Computed values

Task: estimate the HSE06 result for C on O's site next to Y on Hf's site in monoclinic HfO2 in P21/c (remark: C_O–Y_Hf(+5) has rearranged away from the named sites; C_O–Y_Hf(+5) may not be converged).
Answer: total magnetic moment in charge state +5 0 μB